Task: estimate the HSE result for TiNb2Ru2N5 (space group P3m1) (remark: doubtful: it includes the strain energy of another functional's geometry).
Answer: E_f -0.34 eV per atom

Task: estimate the WC result for rhombohedral K3RbCdAs2 (space group #160) (remark: doubtful: it includes the strain energy of another functional's geometry).
Answer: E_f -0.39 eV per atom

Q: What does GGA-PBEsol give for hexagonal Sc3Ir2In3 (space group #189)?
A: The E_f is -0.68 eV per atom.

Q: What does HSE give for KLaSn2O6 (space group C2/m)?
A: The E_f is -2.06 eV per atom.

Q: What does optPBE-vdW give for trigonal Al2Tl2SSe3 (space group #156)?
A: The E_f is -0.78 eV per atom.

Q: What does RPA@r2SCAN give for tetragonal AgMg2AlO4 (space group #121)?
A: The E_f is -2.51 eV per atom.

Task: estimate the LAK result for orthorhombic Pt2PdGa (space group #69) (remark: doubtful: it includes the strain energy of another functional's geometry).
Answer: E_f -0.44 eV per atom

Q: What does LDA give for orthorhombic Sc4Sb3Se (space group #25)?
A: The E_f is -1.17 eV per atom.

Q: What does GGA-PBEsol give for tetragonal ZnHfN2 (space group #141)?
A: The E_f is -1.07 eV per atom.

Task: estimate the rMS-RPBEl result for trigonal K2SnH6 (space group #164).
Answer: E_f 0.05 eV per atom

Q: What does r2SCAN+rVV10 give for tetragonal TiTaNbRu3 (space group #99)?
A: The E_f is -0.49 eV per atom.

Task: estimate the HSE result for orthorhombic TaNi2 (space group #65).
Answer: E_f -0.04 eV per atom